First-principles data

Crystal	Symmetry	System	Method	Remark	Result
MgZn2O3	P3m1	+1.5% biaxial strain in the (10-10) plane, other dimensions held	DFT-LDA	-	hole effective mass m<sub>h</sub>* harmonically averaged over directions 0.762 mₑ
AlB2-type vanadium diboride	-	uniaxial [1-100] strain of +1.6%	PET-OMat-S (machine-learned potential)	without LO-TO splitting	ω<sub>max</sub>(Γ) 902 1/cm